Calculated properties

We ran r2SCAN+rVV10 on Fe substituting for Sn (FeSn) in ilmenite-type CaSnO3 (1 in every 8 substituted) and found that its energy of substitution is 2.33 eV.